Computed values

According to HSE06, W(Ge) in diamond-cubic germanium (Fd-3m, cubic) (at the measured lattice, charge -1, spin 1/2, about D2d symmetry, nucleus: Ge with 1 W at 2.45 Å and 3 Ge at 2.45 to 2.46 Å, 2.45 Å from the atom with the most spin, mean of 4 alike) (remark: the isotropic part lacks core polarization) has an isotropic ⁷³Ge hyperfine coupling a of 19.1 MHz and an axial ⁷³Ge hyperfine coupling b (A∥ = a + 2b) of 0.42 MHz.
At the HSE06 level, Al(Ge) in alpha-quartz germanium oxide (charge 0, spin 1/2, about C1 symmetry, nucleus: Ge with 4 O at 1.72 to 1.75 Å, 3.97 Å from the atom with the most spin) (remark: HSE06, which gave the structure, may spread the hole too far; the isotropic part lacks core polarization) shows an isotropic ⁷³Ge hyperfine coupling a of 3.85 MHz and an axial ⁷³Ge hyperfine coupling b (A∥ = a + 2b) of -0.11 MHz.